At the MEAM (force field) level, a (10-10)-oriented surface of hexagonal CoTi5 (P63/mmc, #194) (14.1 Å film) shows a surface energy per unit area of 2.5 J m-2. At the PBEsol+D3(BJ)-ATM level, a (010)-oriented surface of monoclinic AuV (P21/m, #11) (5.5 Å film) shows a surface energy per unit area of 2.2 J m-2. According to PET-MAD-S 1.6 (machine-learned potential), a (10-10)-oriented surface of rhombohedral HfScP2 (R-3m, #166) (4.2 Å film) has a surface energy per unit area of 1.5 J m-2. At the DFT-HSE06 level, the (100) surface of YAu3Ga2 (C2/m) (22.9 Å film) (remark: doubtful: it includes the strain energy of another functional's geometry) shows a surface energy per unit area of 1.1 J m-2.